Crystal & Space group & System & Functional & Energy of substitution [eV] \\
\hline
Ga$_{2}$AlP$_{2}$As & P3m1 & tin dopant on an arsenic site, substitution level 1/4 & PET-OMat-S (machine-learned potential) & 2.20 \\